Task: estimate the AM05+U result for the neutral H interstitial (Hᵢ) in Han purple (BaCuSi₂O₆) (No. 139) (periodic cell with 40 atoms).
Answer: net spin moment of the cell 4.999 μB and largest spin moment on one atom 0.823 μB

Task: estimate the HSE06 result for a neutral As vacancy (site 2 of 2) in GaAl5As2Sb4 (P3m1) (48-atom cell) (remark: doubtful).
Answer: net spin moment of the cell 0.500 μB and largest spin moment on one atom 0.039 μB

Q: What does r²SCAN+rVV10 give for Ge-site Ga (Ga_{Ge}) in GeO₈TiZr₂ (No. 82) (1-in-4 replacement)?
A: The net spin moment of the cell is 1 μB and the largest spin moment on one atom is 0.093 μB.

Task: estimate the LDA result for Sr-site Ag (Ag_{Sr}) in Ca₃O₄Sr (No. 221) (1-in-4 replacement).
Answer: net spin moment of the cell 1 μB and largest spin moment on one atom 0.324 μB

Task: estimate the r²SCAN result for Si substituting for Sb in SrCaSb (I4/mmm) (1 in 10).
Answer: net spin moment of the cell 1 μB and largest spin moment on one atom 0.027 μB

Task: estimate the WC result for Au substituting for Ge in In2Ge2O7 (Fd-3m) (1 in 8).
Answer: net spin moment of the cell 1 μB and largest spin moment on one atom 0.333 μB

Q: What does PBEsol+SOC give for Co substituting for Cu in CaCuAs (P31m) (1 in 9)?
A: The net spin moment of the cell is 1.995 μB, the largest spin moment on one atom is 1.563 μB and the largest orbital moment on one atom, in size is 0.184 μB.

Q: What does MVS give for a neutral In vacancy (V_{In}) (site 2 of 2) in Al₃GaIn₂Sb₆ (No. 156) (periodic cell with 36 atoms) (remark: doubtful: the moment doesn't fit the electron count, so bands are partly filled on this k-mesh)?
A: The net spin moment of the cell is 1.308 μB and the largest spin moment on one atom is 0.286 μB.

Q: What does r²SCAN give for Au substituting for Zn in ZnBF5 (C2/c) (1 in 4)?
A: The net spin moment of the cell is 1 μB and the largest spin moment on one atom is 0.579 μB.

Task: estimate the PBEsol result for a neutral K vacancy (8-fold site) in K4CdCl6 (R-3c) (44-atom cell) (remark: doubtful).
Answer: net spin moment of the cell 0.330 μB and largest spin moment on one atom 0.021 μB

Q: What does SCAN+rVV10 give for Mo-site Bi (Bi_{Mo}) (site 1 of 2) in MoS₄W (No. 8) (1-in-6 replacement) (remark: doubtful)?
A: The net spin moment of the cell is 0.327 μB and the largest spin moment on one atom is 0.127 μB.

Task: estimate the r²SCAN result for a neutral Nb vacancy in AlNbO4 (C2/c) (24-atom cell).
Answer: net spin moment of the cell 5 μB and largest spin moment on one atom 0.908 μB

Task: estimate the r²SCAN result for a neutral Sr vacancy (V_{Sr}) in CaINSr (No. 187) (periodic cell with 32 atoms).
Answer: net spin moment of the cell 2 μB and largest spin moment on one atom 0.593 μB

Task: estimate the r²SCAN result for O-site N (N_{O}) (site 1 of 3) in melilite-type CuO₇Si₂Sr₂ (with 3.57% nitrogen).
Answer: net spin moment of the cell 5 μB and largest spin moment on one atom 0.725 μB

Q: What does MGGAC give for Pb-site In (In_{Pb}) in Br₆PbRb₄ (No. 167) (1-in-4 replacement)?
A: The net spin moment of the cell is 1.011 μB and the largest spin moment on one atom is 0.553 μB.

Q: What does PBEsol give for Ir substituting for Pt in Fe2Pt (Fd-3m) (1 in 8) (remark: doubtful)?
A: The net spin moment of the cell is 39.48 μB.

Task: estimate the LDA result for Fe substituting for Cu in CuC2N3 (Cmcm) (1 in 6) (remark: doubtful).
Answer: net spin moment of the cell 3 μB and largest spin moment on one atom 2.917 μB

Q: What does LDA+U give for Cd-site Bi (Bi_{Cd}) in CdCrF₆ (No. 148) (1-in-4 replacement)?
A: The net spin moment of the cell is 9 μB and the largest spin moment on one atom is 2.273 μB.

Q: What does MGGAC give for a neutral Sc vacancy (V_{Sc}) (site 1 of 2) in NbO₈Sc₂Ta (No. 5) (periodic cell with 24 atoms)?
A: The net spin moment of the cell is 3 μB and the largest spin moment on one atom is 0.618 μB.

Q: What does LAK give for Ag-site Pb (Pb_{Ag}) in AgBrO₂Sr₂ (No. 166) (1-in-4 replacement)?
A: The net spin moment of the cell is 1 μB and the largest spin moment on one atom is 0.372 μB.

Task: estimate the PBEsol result for As-site Ge (Ge_{As}) in AsBr₂Ca₃Cl (No. 123) (1-in-4 replacement) (remark: doubtful: the moment doesn't fit the electron count, so bands are partly filled on this k-mesh).
Answer: net spin moment of the cell 0.778 μB and largest spin moment on one atom 0.282 μB

Task: estimate the PBEsol result for Sn-site In (In_{Sn}) in F₆HSnTl (No. 1) (1-in-4 replacement).
Answer: net spin moment of the cell 1 μB and largest spin moment on one atom 0.264 μB

Task: estimate the optPBE-vdW result for a neutral In vacancy (V_{In}) in famatinite-type Ga₃InP₄ (periodic cell with 32 atoms) (remark: doubtful).
Answer: net spin moment of the cell 0.176 μB and largest spin moment on one atom 0.017 μB

Task: estimate the PBEsol result for a neutral Th vacancy (V_{Th}) in BaO₈P₂Th (No. 15) (periodic cell with 48 atoms).
Answer: net spin moment of the cell 4 μB and largest spin moment on one atom 0.292 μB